{"formula": "Al1.875Co0.125O3", "sg": "R-3c", "case": "substitutionally disordered alloy", "xc": "r2SCAN meta-GGA", "enthalpy of formation [eV atom⁻¹]": -3.18}
{"formula": "Cu0.75Ag0.25AlSe2", "sg": "I-42d", "case": "random alloy", "xc": "r2SCAN meta-GGA", "enthalpy of formation [eV atom⁻¹]": -0.74}
{"formula": "GaVSe3", "sg": "P21/m", "xc": "r2SCAN+rVV10", "enthalpy of formation [eV atom⁻¹]": -0.78}
{"formula": "Ba6IrN", "sg": "C2/m", "xc": "r2SCAN+rVV10", "enthalpy of formation [eV atom⁻¹]": -0.27}